crystal  space group  method  remark  formation energy from the elements [eV atom⁻¹]
SnHgSeTe  Pmm2  DFT-r2SCAN  doubtful: it includes the strain energy of another functional's geometry  -0.2